thortveitite-type Co2As2O7 | PET-OMat-S (machine-learned potential) (remark: doubtful: the cell is unstable against strain in DFT) | Hill shear modulus: 41.17 GPa | Young's modulus E in the Hill approximation: 109.9 GPa | isotropic Poisson ratio (VRH): 0.335 | longitudinal wave velocity of the polycrystalline aggregate: 5.966 km s⁻¹ | aggregate shear-wave velocity VS: 2.975 km s⁻¹ | Debye temperature from elastic wave velocities: 430.3 K